Simulation summary

We ran DFT (PBEsol) on Be migration by the interstitial mechanism in InGaZnO4 (P2/m) (with its cations ordered, path: the lowest for long-range travel along one line, charge +2) (remark: not checked against measurements) and found that its diffusion barrier is 1.08 eV.